First-principles data

cubic HfCrRuAl (F-43m), +2.4% (111) biaxial strain by rSCAN -> net magnetic moment μ 0.8 μ_B/atom
LuGa2Al2 (I4/mmm), +2% biaxial strain in the (001) plane by DFT-r2SCAN -> volume per atom 19 Å^3/atom
tetragonal HfPtIn5 (P4/mmm) by HISS (remark: without LO-TO splitting) -> highest phonon wavenumber at q = 0 (without LO–TO splitting) 175 cm-1
monoclinic IrNi5 (C2/m), +1.6% [001] uniaxial strain by PET-OMat-S (machine-learned potential) -> volume per atom 12 Å^3/atom